{"compound": "a-Al2O3 slab with 7.2 surface OH per nm²", "system": "reaction AlMe3 → AlMe2* + Me* (AlMe3 = trimethylaluminium) at a full inhibitor layer of bis(dimethylamino)dimethylsilane (bound by SiMe2(NMe2)2 + H* → SiC4H12N* + C2H7N; 1.8 per nm²), less one molecule per cell,, 1.11 nm² cell", "method": "HSE06-D3(BJ)//r2SCAN+rVV10", "remark": "not checked against measurements; one patch of a glass that a learned potential made; the slab has a lower form", "transition-state energy referenced to the reactants at infinite separation [eV]": -1.52, "activation energy from the adsorbed state [eV]": 0.33, "change in transition-state energy on inhibition, inhibited minus uninhibited, most favourable site on each surface [eV]": -0.20, "ΔE_rxn (separated reactants → adsorbed products) [eV]": -1.95}
{"compound": "bare W(110)", "system": "reaction [C2H3O2]* + Ru(tmm)(CO)3 → [C2H3O2]Ru(tmm)(CO)2* + CO (Ru(tmm)(CO)3 = tricarbonyl(trimethylenemethane)ruthenium) at a full inhibitor layer of acetic acid (bound by AcOH → C2H3O2* + ½ H2; 7.4 per nm²), 1.48 nm² cell", "method": "r2SCAN+rVV10", "remark": "not checked against measurements; an unconfirmed saddle", "transition-state energy referenced to the reactants at infinite separation [eV]": 1.44, "activation energy from the adsorbed state [eV]": 1.84}
{"compound": "a-SiO2 slab with 4.1 surface OH per nm²", "system": "reaction O-H* + SiCl4 → O-SiCl3* + HCl, 1.45 nm² cell", "method": "optB88-vdW//r2SCAN+rVV10", "remark": "r2SCAN+rVV10 missed its lab check on barriers; one patch of a glass that a learned potential made; the slab has a lower form", "transition-state energy referenced to the reactants at infinite separation [eV]": 0.48}
{"compound": "a-Ta2O5 slab with 4.7 surface OH per nm²", "system": "reaction O-H* + HfCl4 → O-HfCl3* + HCl at a full inhibitor layer of bis(dimethylamino)dimethylsilane (bound by SiMe2(NMe2)2 + H* → SiC4H12N* + C2H7N; 3.1 per nm²), 1.27 nm² cell", "method": "optB88-vdW//r2SCAN+rVV10", "remark": "not checked against measurements; an unconfirmed saddle; one patch of a glass that a learned potential made; the slab has a lower form", "transition-state energy referenced to the reactants at infinite separation [eV]": 0.90, "activation energy from the adsorbed state [eV]": 1.49, "change in transition-state energy on inhibition, inhibited minus uninhibited, most favourable site on each surface [eV]": 2.24}
{"compound": "a-HfO2 slab with 6.7 surface OH per nm²", "system": "reaction O-H* + Ru(EtCp)2 → O-Ru(EtCp)* + EtCpH (Ru(EtCp)2 = bis(ethylcyclopentadienyl)ruthenium), 1.19 nm² cell", "method": "rev-vdW-DF2//r2SCAN+rVV10", "remark": "r2SCAN+rVV10 missed its lab check on barriers; one patch of a glass that a learned potential made", "transition-state energy referenced to the reactants at infinite separation [eV]": 0.82}
{"compound": "Si2N2O in the amorphous state", "system": "reaction Si-N + HBr → Si-Br + H-N of one molecule with one Si-N bond, at one 1.87 Å bond picked for a low product, with the attacked Si bonded to 1 O and 3 N, and the leaving N to 3 Si at angles of 89° and 153° to the bond", "method": "r2SCAN+rVV10", "remark": "barely checked against measurements; a learned potential made the glass; probably about 0.2 eV too low, to judge by coupled cluster on molecules", "TS energy (relative to the isolated molecule and bare glass) [eV]": 1.74, "barrier height from the molecule's lowest-energy configuration adjacent to the bond [eV]": 1.31}
{"compound": "clean Ru(0001) surface", "system": "reaction CoCp(CO)2 → C7H4CoO2* + H* (by C-H scission; CoCp(CO)2 = dicarbonyl(cyclopentadienyl)cobalt) at a full inhibitor layer of (dimethylamino)trimethylsilane (bound by SiMe3(NMe2) → SiC5H14N* + ½ H2; 1.9 per nm²), 1.57 nm² cell", "method": "rev-vdW-DF2//r2SCAN+rVV10", "remark": "not checked against measurements; the inhibitors move aside, over an unknown barrier; the top may be a constrained point on the way into the layer", "transition-state energy referenced to the reactants at infinite separation [eV]": 0.69, "change in transition-state energy on inhibition, inhibited minus uninhibited, most favourable site on each surface [eV]": 3.41}
{"compound": "clean Cu(111) surface", "system": "reaction [C4H4N]* + HfCl4 → Cl* + [C4H4N]HfCl3* at a full inhibitor layer of pyrrole (bound by pyrrole → C4H4N* + ½ H2; 4.0 per nm²), 1.48 nm² cell", "method": "rev-vdW-DF2//r2SCAN+rVV10", "remark": "not checked against measurements; an unconfirmed saddle", "transition-state energy referenced to the reactants at infinite separation [eV]": -0.66, "activation energy from the adsorbed state [eV]": 0.25}
{"compound": "bare TiN(100)", "system": "reaction [C5H4N]* + Ru(EtCp)(dmpd) → dmpd* + [C5H4N]Ru(EtCp)* (Ru(EtCp)(dmpd) = (2,4-dimethylpentadienyl)(ethylcyclopentadienyl)ruthenium) at a full inhibitor layer of pyridine (bound by pyridine → C5H4N* + ½ H2; 4.5 per nm²), 1.78 nm² cell", "method": "rev-vdW-DF2//r2SCAN+rVV10", "remark": "not checked against measurements; from a constrained structure, not a true saddle", "transition-state energy referenced to the reactants at infinite separation [eV]": 6.97, "activation energy from the adsorbed state [eV]": 7.52}
{"compound": "silicon-rich a-SiN:H ([H] = 13 at.%, cell composition Si52N56H16)", "system": "reaction Si-N + H2 → Si-H + H-N of one molecule with one Si-N bond, lowest found in a search over such bonds", "method": "r2SCAN+rVV10", "remark": "barely checked against measurements; the glass is a bond-switching model; probably about 0.2 eV too low, to judge by coupled cluster on molecules", "TS energy (relative to the isolated molecule and bare glass) [eV]": 1.21}
{"compound": "a-Si3N4 with 4.3 NH2/nm² and 4.3 NH/nm²", "system": "reaction Mo(CO)6 → Mo(CO)5* + CO at a full inhibitor layer of benzenethiol (bound by PhSH + NH2* → C6H5S* + NH3; 3.4 per nm²), less one molecule per cell,, 1.16 nm² cell", "method": "rev-vdW-DF2//r2SCAN+rVV10", "remark": "not checked against measurements; an unconfirmed saddle; its edge-sharing tetrahedra may be unusually reactive; one patch of a glass that a learned potential made; the slab has a lower form", "transition-state energy referenced to the reactants at infinite separation [eV]": 1.03, "activation energy from the adsorbed state [eV]": 1.43, "change in transition-state energy on inhibition, inhibited minus uninhibited, most favourable site on each surface [eV]": 0.37}
{"compound": "clean Mo(110) surface", "system": "reaction Mo(NtBu)2(NMe2)2 → Mo(NtBu)2(NMe2)* + NMe2* (Mo(NtBu)2(NMe2)2 = bis(tert-butylimido)bis(dimethylamido)molybdenum) at a full inhibitor layer of pyridine (bound by pyridine → C5H4N* + ½ H2; 4.6 per nm²), less one molecule per cell,, 1.54 nm² cell", "method": "optB88-vdW//r2SCAN+rVV10", "remark": "not checked against measurements; from a constrained structure, not a true saddle; the top may be a constrained point on the way into the layer", "transition-state energy referenced to the reactants at infinite separation [eV]": 1.25, "change in transition-state energy on inhibition, inhibited minus uninhibited, most favourable site on each surface [eV]": 5.27}
{"compound": "As2Se3 in the amorphous state", "system": "reaction As-As + H2O → As-OH + H-As of one molecule with one As-As bond, at one 2.48 Å bond picked as typical, with the attacked As bonded to 2 Se and 1 As, and the leaving As to 2 Se and 1 As at angles of 87° and 88° to the bond", "method": "r2SCAN+rVV10", "remark": "barely checked against measurements; a learned potential made the glass; other bonds change too; probably about 0.2 eV too low, to judge by coupled cluster on molecules", "TS energy (relative to the isolated molecule and bare glass) [eV]": 1.73, "barrier height from the molecule's lowest-energy configuration adjacent to the bond [eV]": 2.20}
{"compound": "organosilicate glass (SiCOH) with two methyl groups to three Si (modelled as Si27C18O45H54)", "system": "reaction Si-O + H2 → Si-H + H-O of one molecule with one Si-O bond, at one 1.64 Å bond picked as typical, with the attacked Si bonded to 3 O and 1 C, and the leaving O to 2 Si at an angle of 138° to the bond", "method": "PBE0-D3(BJ) on r2SCAN+rVV10 geometries", "remark": "barely checked against measurements; the glass is a bond-switching model; probably about 0.2 eV too low, to judge by coupled cluster on molecules", "TS energy (relative to the isolated molecule and bare glass) [eV]": 2.67, "barrier height from the molecule's lowest-energy configuration adjacent to the bond [eV]": 2.75}
{"compound": "Zn2SiO4 in the amorphous state", "system": "reaction Zn-O + H2O → Zn-OH + H-O of one molecule with one Zn-O bond, at one 2.07 Å bond picked as typical, with the attacked Zn bonded to 5 O, and the leaving O to 1 Si and 3 Zn at angles of 96°, 117° and 121° to the bond", "method": "r2SCAN on r2SCAN+rVV10 geometries", "remark": "barely checked against measurements; a learned potential made the glass; other bonds change too; probably about 0.2 eV too low, to judge by coupled cluster on molecules; the search is unsure in glasses with a metal; a higher saddle may lie on the way", "TS energy (relative to the isolated molecule and bare glass) [eV]": 1.41, "barrier height from the molecule's lowest-energy configuration adjacent to the bond [eV]": 0.65}